When HfGa$_{5}$Sm$_{3}$O$_{14}$ in P3, no. 143 is calculated with r2SCAN meta-GGA, the calculated density is 6.83 g/cm^3 and the E$_{hull}$ (compound itself excluded from the hull) is 50 meV atom⁻¹.
When LuBF$_{6}$ in P$\bar{4}$2m, no. 111 is calculated with r2SCAN meta-GGA, the calculated density is 4.53 g/cm^3, the E$_{hull}$ (compound itself excluded from the hull) is 60 meV atom⁻¹ and the crystal binding energy relative to isolated atoms is 5.63 eV atom⁻¹.
Measurements on Na2UO4 (Cmmm) find a density of 5.71 g/cm³ (orthorhombic). We ran r2SCAN meta-GGA on Na2UO4 in Cmmm and found that its calculated density is 5.11 g/cm^3, its E$_{hull}$ (compound itself excluded from the hull) is 56 meV atom⁻¹ and its crystal binding energy relative to isolated atoms is 5.47 eV atom⁻¹.
When AsI$_{6}$P in R3, no. 146 is calculated with r2SCAN+rVV10, the calculated density is 4.51 g/cm^3, the E$_{hull}$ (compound itself excluded from the hull) is 27 meV atom⁻¹ and the crystal binding energy relative to isolated atoms is 2.02 eV atom⁻¹.
We ran r2SCAN+rVV10 on TlC$_{2}$O$_{2}$ in C2/m, no. 12 and found that its calculated density is 5.41 g/cm^3, its E$_{hull}$ (compound itself excluded from the hull) is 291 meV atom⁻¹ and its crystal binding energy relative to isolated atoms is 5.36 eV atom⁻¹.
When SrBeC$_{2}$O$_{6}$ in C2, no. 5 is calculated with r2SCAN+rVV10, the calculated density is 3.37 g/cm^3, the E$_{hull}$ (compound itself excluded from the hull) is 32 meV atom⁻¹ and the crystal binding energy relative to isolated atoms is 6.10 eV atom⁻¹.
We ran r2SCAN meta-GGA on TiGaAl2 in I4/mmm and found that its calculated density is 4.56 g/cm^3, its E$_{hull}$ (compound itself excluded from the hull) is -14 meV atom⁻¹, its crystal binding energy relative to isolated atoms is 4.12 eV atom⁻¹ and its electronic density of states at the Fermi level N(E$_{F}$) is 0.36 per eV per atom.
When InZnPO$_{4}$ in Pna2$_{1}$, no. 33 is calculated with r2SCAN+rVV10, the calculated density is 4.45 g/cm^3, the E$_{hull}$ (compound itself excluded from the hull) is 37 meV atom⁻¹ and the crystal binding energy relative to isolated atoms is 4.72 eV atom⁻¹.
When CaLuC4 in #141 is calculated with r2SCAN meta-GGA, the calculated density is 5.24 g/cm^3, the crystal binding energy relative to isolated atoms is 6.36 eV atom⁻¹ and the electronic density of states at the Fermi level N(E$_{F}$) is 0.12 per eV per atom.
When LiSn3 in F-43m is calculated with r2SCAN meta-GGA, the calculated density is 5.17 g/cm^3, the E$_{hull}$ (compound itself excluded from the hull) is 52 meV atom⁻¹, the crystal binding energy relative to isolated atoms is 2.92 eV atom⁻¹ and the electronic density of states at the Fermi level N(E$_{F}$) is 0.25 per eV per atom.
We ran r2SCAN+rVV10 on CH5B5 in P-1 and found that its calculated density is 1.30 g/cm^3, its E$_{hull}$ (compound itself excluded from the hull) is 23 meV atom⁻¹ and its crystal binding energy relative to isolated atoms is 4.76 eV atom⁻¹.
We ran r2SCAN+rVV10 on Na$_{3}$K$_{2}$IO$_{6}$ in C2/m, no. 12 and found that its calculated density is 3.72 g/cm^3, its E$_{hull}$ (compound itself excluded from the hull) is -2 meV atom⁻¹ and its crystal binding energy relative to isolated atoms is 3.46 eV atom⁻¹.
When NbRb$_{3}$Te$_{4}$ in P$\bar{4}$2$_{1}$c, no. 114 is calculated with r2SCAN+rVV10, the calculated density is 4.24 g/cm^3, the E$_{hull}$ (compound itself excluded from the hull) is 32 meV atom⁻¹ and the crystal binding energy relative to isolated atoms is 3.37 eV atom⁻¹.
When Li2Ag2Sn in R-3m is calculated with r2SCAN meta-GGA, the calculated density is 6.55 g/cm^3, the E$_{hull}$ (compound itself excluded from the hull) is 36 meV atom⁻¹, the crystal binding energy relative to isolated atoms is 2.69 eV atom⁻¹ and the electronic density of states at the Fermi level N(E$_{F}$) is 0.24 per eV per atom.
We ran r2SCAN meta-GGA on BiLi$_{11}$O$_{7}$ in C2/c, no. 15 and found that its calculated density is 3.69 g/cm^3, its E$_{hull}$ (compound itself excluded from the hull) is 34 meV atom⁻¹ and its crystal binding energy relative to isolated atoms is 3.96 eV atom⁻¹.
When BeCuSc$_{2}$ in Fm$\bar{3}$m, no. 225 is calculated with r2SCAN meta-GGA, the calculated density is 4.07 g/cm^3, the E$_{hull}$ (compound itself excluded from the hull) is 67 meV atom⁻¹, the crystal binding energy relative to isolated atoms is 4.08 eV atom⁻¹ and the electronic density of states at the Fermi level N(E$_{F}$) is 0.72 per eV per atom.
When WHfAs$_{4}$ in Cm, no. 8 is calculated with r2SCAN+rVV10, the calculated density is 10.09 g/cm^3, the E$_{hull}$ (compound itself excluded from the hull) is 9 meV atom⁻¹, the crystal binding energy relative to isolated atoms is 5.03 eV atom⁻¹ and the electronic density of states at the Fermi level N(E$_{F}$) is 0.02 per eV per atom.
We ran r2SCAN meta-GGA on OsCs$_{2}$O$_{4}$ in Cmc2$_{1}$, no. 36 and found that its calculated density is 5.08 g/cm^3 and its crystal binding energy relative to isolated atoms is 4.47 eV atom⁻¹.
We ran r2SCAN+rVV10 on ZnNa$_{6}$S$_{4}$ in P6$_{3}$mc, no. 186 and found that its calculated density is 2.38 g/cm^3, its E$_{hull}$ (compound itself excluded from the hull) is -19 meV atom⁻¹ and its crystal binding energy relative to isolated atoms is 3.14 eV atom⁻¹.
We ran r2SCAN+rVV10 on SiOF$_{2}$ in Pnma, no. 62 and found that its calculated density is 2.68 g/cm^3, its E$_{hull}$ (compound itself excluded from the hull) is -17 meV atom⁻¹ and its crystal binding energy relative to isolated atoms is 5.65 eV atom⁻¹.
We ran r2SCAN+rVV10 on Ni2Hf2SeS3 in P3m1 and found that its calculated density is 7.89 g/cm^3, its E$_{hull}$ (compound itself excluded from the hull) is 27 meV atom⁻¹ and its crystal binding energy relative to isolated atoms is 5.67 eV atom⁻¹.
In the lab, AlNa3F6 (cryolite, P21/c) shows a density of 2.98 g/cm³. When AlNa$_{3}$F$_{6}$ in R3, no. 146 is calculated with DFT (PBEsol), the calculated density is 2.86 g/cm^3.
We ran r2SCAN meta-GGA on CaPd3Ga2 in P6/mmm and found that its calculated density is 7.76 g/cm^3, its crystal binding energy relative to isolated atoms is 4.15 eV atom⁻¹ and its electronic density of states at the Fermi level N(E$_{F}$) is 0.205 per eV per atom.
We ran DFT (PBEsol) on Ni$_{2}$CoMo in I4/mmm, no. 139 and found that its calculated density is 9.97 g/cm^3 and its electronic density of states at the Fermi level N(E$_{F}$) is 0.89 per eV per atom.